Calculated properties

A surface W atom (bonded to 10 W, and to Br of the adsorbate; level with the adsorbate-free surface's top heavy atom; one of 6 alike) beside reacted Br2 (split into 2 × Br (on W)) on bare W(110) (coverage 0.88 per nm²) was studied in r2SCAN ΔSCF on r2SCAN+rVV10 geometries (remark: its lab check passed, but had no case like this; other products may be lower), where its W 4f7/2 core-level binding energy relative to E_F (calibrated against one experimental peak) equals 31.24 eV, its tungsten 4f7/2 core-electron binding energy shift (ΔCEBE) from the same level in the substrate equals -0.15 eV, its initial-state term of ΔE_B(W 4f7/2) relative to the substrate line equals 0.01 eV and its final-state (screening) contribution to the W 4f7/2 binding energy shift from the substrate line equals -0.16 eV.